First-principles data

Task: estimate the r²SCAN+rVV10 result for BiGe5Te4 in I4/mmm.
Answer: Ge 4s PDOS at E_F (states/eV/Ge atom) 0.070, Ge 4p PDOS at E_F (states/eV/Ge atom) 0.11, Bi 6s PDOS at E_F (states/eV/Bi atom) 0.030, Bi 6p PDOS at E_F (states/eV/Bi atom) 0.53, Te 5s PDOS at E_F (states/eV/Te atom) 0.009 and Te 5p PDOS at E_F (states/eV/Te atom) 0.19

Task: estimate the r²SCAN+rVV10 result for Sr2LaInTe4 in P2/m.
Answer: elastic stiffness constant C44 30.8 GPa, elastic stiffness constant C55 32.0 GPa, elastic stiffness constant C66 20.2 GPa, elastic stiffness constant C15 -16.6 GPa, elastic stiffness constant C25 12.8 GPa and elastic stiffness constant C35 -1.0 GPa

Q: What does DFT (r2SCAN) give for monoclinic Sr4Pd2Cu in No. 8?
A: The ΔE_f is -0.36 eV/atom.

Q: What does DFT (r2SCAN) give for monoclinic Ti6CSe2 in No. 12?
A: The elastic stiffness constant C46 is 13.6 GPa.

Task: estimate the DFT (r2SCAN) result for Sc3Al in Pm-3m.
Answer: site-projected magnetic moment of Sc 0.43 Bohr magnetons and site-projected magnetic moment of Al -0.06 Bohr magnetons

Q: What does r²SCAN+rVV10 give for Tl2SrSe2 in R-3m?
A: The avg. Bader charge (Tl) is 0.44 e, the avg. Bader charge (Sr) is 1.49 e and the avg. Bader charge (Se) is -1.18 e.

Q: What does hybrid DFT (HSE06) give for orthorhombic Rb2FeO4 in No. 62?
A: The largest unsigned sphere-projected magnetic moment among iron sites is 1.46 Bohr magnetons.

Task: estimate the DFT (r2SCAN) result for rhombohedral ScHf2NbCo8 in No. 160.
Answer: logarithmic volume derivative of the magnetic moment 1.65 and K 178 GPa

Q: What does r²SCAN+rVV10 give for tetragonal LiIn4Cl5 in No. 87?
A: The ΔE(VB1–VB2) is 0.00 eV.

Q: What does DFT (r2SCAN) give for TiSb in P63/mmc?
A: The unscreened Drude plasma frequency ħω_p is 1.62 eV, the minimum Drude plasma frequency over polarization directions is 1.03 eV, the lowest bulk plasmon energy is 17.02 eV, the solar-weighted absorptance of an optically thick sample is 50 %, the luminous transmittance T_lum for a 10 nm thin film is 26 % and the spectral width of the hyperbolic regime is 0.00 eV.

Q: What does r²SCAN+U give for Li2V6O13 in C2/m?
A: The net magnetization is 0.29 μ_B/atom.

Q: What does DFT (r2SCAN) give for YMgRhSi2 in C2/m?
A: The N(E_F) is 0.41 per eV per atom.

Q: What does r²SCAN+rVV10 give for rhombohedral RbNdTeSe in No. 160?
A: The electron mass m* in the basal (ab) plane is 0.45 m_e and the electron effective mass along [001] is 0.74 m_e.

Q: What does r²SCAN+rVV10 shifted to the HSE06 gap give for C26H28Cl2CuN4O8 in P-1?
A: The direct absorption onset at α = 1 μm⁻¹ is 4.02 eV, the calculated blueshift of the absorption onset from the bandgap is 0.51 eV, the direct absorption onset at α = 10 μm⁻¹ is 4.78 eV, the coefficient of direct absorption for 589 nm light is 0.00 per μm and the maximum theoretical PV efficiency for a 0.5-micrometer-thick absorber (direct absorption only) is 0.1 %.

Q: What does DFT (r2SCAN) give for tetragonal CaMgAgSn2 in No. 119?
A: The Ca 3d PDOS at E_F (states/eV/Ca atom) is 0.16, the Ag 4d PDOS at E_F (states/eV/Ag atom) is 0.047, the Sn 5s PDOS at E_F (states/eV/Sn atom) is 0.025 and the Sn 5p PDOS at E_F (states/eV/Sn atom) is 0.34.

Q: What does r²SCAN shifted to the HSE06 gap+SOC give for monoclinic CaYb(CN2)Br2 in No. 8?
A: The n (λ = 589 nm, E at 23° to c) is 1.97, the refractive index n_b at 589 nm is 2.01 and the refractive index n at 15° from [100] (λ = 589 nm) is 2.24.